Simulation summary

compound, space group, system, functional, remark, magnetization M [μB/atom]
CoRu5Sn6 intermetallic, "C2/m, No. 12", -1.2% (001) biaxial strain, PBEsol+SOC, doubtful, 0.16